1. Be2Si2C3 [#119]: r2SCAN+rVV10 volume 8.7 Å³/atom
2. Y2PaRu2 [Fdd2]: r2SCAN meta-GGA volume 22.9 Å³/atom
3. Zr4CoCu3Si4As4 [#111]: r2SCAN meta-GGA volume 16.1 Å³/atom
4. Sc6AlB10S2 [P-6m2]: r2SCAN meta-GGA volume 11.2 Å³/atom
5. BiHgSbS4 [#12]: r2SCAN+D4 volume 25.4 Å³/atom
6. Cr16O23 [#5]: r2SCAN+U volume 9.9 Å³/atom
7. Fe7Ga4Al20 [#200]: DFT (PBEsol) volume 13.9 Å³/atom
8. Hf8Ti3Ta5Al12 [#183]: r2SCAN meta-GGA volume 17.6 Å³/atom